Simulation summary

- α-quartz SiO2 in P3221, trigonal, C_O–Hf_Si center: HSE06 (remark: C_O–Hf_Si(+3) has rearranged away from the named sites; C_O–Hf_Si(+3) may not be converged; C_O–Hf_Si(+2) may not be converged; the host may rearrange around C_O–Hf_Si(+2); the host may rearrange around C_O–Hf_Si(+3)) (2+/3+) level relative to the valence band maximum 0.93 eV, (2+/3+) level's depth below the conduction band minimum 6.86 eV
- La2SnS5 in Pbam, orthorhombic, H_i: HSE06 (0/+) level relative to the valence band maximum 0.59 eV, (0/+) level's depth below the conduction band minimum 0.00 eV
- hexagonal BN, C_B–N_B center: HSE06 (+/2+) level relative to the valence band maximum 0.62 eV, (+/2+) level's depth below the conduction band minimum 4.93 eV, (0/+) level relative to the valence band maximum 2.81 eV, (0/+) level's depth below the conduction band minimum 2.74 eV, (−/0) level relative to the valence band maximum 4.50 eV, (−/0) level's depth below the conduction band minimum 1.05 eV
- Y3BiO7 in P-1, triclinic, O_i: HSE06 (0/2+) level relative to the valence band maximum 0.68 eV, (0/2+) level's depth below the conduction band minimum 2.37 eV, (2−/0) level relative to the valence band maximum 2.02 eV, (2−/0) level's depth below the conduction band minimum 1.03 eV
- YBi(PO4)2 in I-4m2, F on O's site, site 8i at 0.17 0 0.66: r2SCAN with HSE06 band edges (remark: further charges may be stable) (−/+) level relative to the valence band maximum 4.04 eV, (−/+) level's depth below the conduction band minimum 2.20 eV
- cubic BaZrO3 in Pm-3m, cubic, Nb_Zr: HSE06 (0/+) level relative to the valence band maximum 3.89 eV, (0/+) level's depth below the conduction band minimum 0.80 eV, (−/0) level relative to the valence band maximum 4.32 eV, (−/0) level's depth below the conduction band minimum 0.37 eV
- Ba(NO3)Cl in Pnma, orthorhombic, Dy_Ba: HSE06 (remark: further charges may be stable; 4f levels left out) (−/+) level relative to the valence band maximum 3.65 eV, (−/+) level's depth below the conduction band minimum 1.24 eV
- Cu2Al2TeS3 in C2, V on Cu's site: HSE06 (0/+) level relative to the valence band maximum 1.60 eV, (0/+) level's depth below the conduction band minimum 0.78 eV, (−/0) level relative to the valence band maximum 2.06 eV, (−/0) level's depth below the conduction band minimum 0.32 eV
- Ca4NiO6 in R-3c, rhombohedral, Li_Ca, site 6a at 0 0 0.25: HSE06 (−/+) level relative to the valence band maximum 0.83 eV, (−/+) level's depth below the conduction band minimum 2.21 eV
- GaAl3As4 in P-43m, Si on Al's site: DD-RSH-CAM (0/+) level relative to the valence band maximum 2.09 eV, (0/+) level's depth below the conduction band minimum 0.02 eV
- ordered Sr0.25Ca0.75O in Pm-3m, cubic, Li_Sr: r2SCAN with HSE06 band edges (remark: further charges may be stable) (−/0) level relative to the valence band maximum 0.91 eV, (−/0) level's depth below the conduction band minimum 4.11 eV
- delta′-SrSiO3, Al_Si, site 4e at 0.16 0.09 0.41: r2SCAN with HSE06 band edges (0/+) level relative to the valence band maximum 1.01 eV, (0/+) level's depth below the conduction band minimum 5.50 eV, (−/0) level relative to the valence band maximum 1.26 eV, (−/0) level's depth below the conduction band minimum 5.25 eV
- wurtzite AlN, C_N–Ca_Al center: r2SCAN (remark: C_N–Ca_Al(+4) may not be converged) (0/4+) level relative to the valence band maximum 0.30 eV
- hafnon (HfSiO4), F_O–P_Si center: HSE06 (0/2+) level relative to the valence band maximum 3.83 eV, (0/2+) level's depth below the conduction band minimum 3.41 eV, (4−/0) level relative to the valence band maximum 6.25 eV, (4−/0) level's depth below the conduction band minimum 0.99 eV
- MgBeS2 in I-42d, tetragonal, Li_Mg: r2SCAN with HSE06 band edges (−/0) level relative to the valence band maximum 1.00 eV, (−/0) level's depth below the conduction band minimum 3.18 eV
- Hf2N2Se in P63/mmc, hexagonal, F_Se: DD-RSH-CAM (0/+) level relative to the valence band maximum 1.54 eV, (0/+) level's depth below the conduction band minimum 0.01 eV
- 2H-WS2 in P63/mmc, hexagonal, Cr_W: r2SCAN+rVV10 with HSE06 band edges (−/0) level relative to the valence band maximum 1.17 eV, (−/0) level's depth below the conduction band minimum 0.41 eV
- LaY7O12 in C2/c, La on Y's site, site 8f at 0.22 0.25 0.72: r2SCAN with HSE06 band edges (−/0) level relative to the valence band maximum 5.10 eV, (−/0) level's depth below the conduction band minimum 0.47 eV
- MgCd2Te3 in Cc, monoclinic, Vac_Cd, site 4a at 0.0 0.25 0.5: r2SCAN+rVV10 with HSE06 band edges (remark: further charges may be stable) (0/2+) level relative to the valence band maximum 0.27 eV, (0/2+) level's depth below the conduction band minimum 1.88 eV, (2−/−) level relative to the valence band maximum 1.00 eV, (2−/−) level's depth below the conduction band minimum 1.15 eV
- Ba3NF3 in P21/m, F vacancy, site 2e at 0.65 0.25 0.61: HSE06 (remark: further charges may be stable) (0/+) level relative to the valence band maximum 1.32 eV, (0/+) level's depth below the conduction band minimum 0.96 eV
- Ca3SiO in Pnma, Si vacancy: HSE06 (remark: further charges may be stable) (+/2+) level relative to the valence band maximum 0.60 eV, (+/2+) level's depth below the conduction band minimum 0.01 eV, (0/+) level relative to the valence band maximum 0.61 eV, (0/+) level's depth below the conduction band minimum 0.00 eV
- monoclinic HfO2 in P21/c, monoclinic, Vac_Hf–H_i center: r2SCAN (remark: the host may rearrange around v_Hf–H_i(+1); the host may rearrange around v_Hf–H_i(0)) (0/+) level relative to the valence band maximum 0.25 eV
- beta-TaON, O_N: HSE06 (0/+) level relative to the valence band maximum 3.13 eV, (0/+) level's depth below the conduction band minimum 0.02 eV
- stillwellite-type LaSiBO5 in P31, trigonal, Si_B: HSE06 (−/+) level relative to the valence band maximum 5.13 eV, (−/+) level's depth below the conduction band minimum 2.04 eV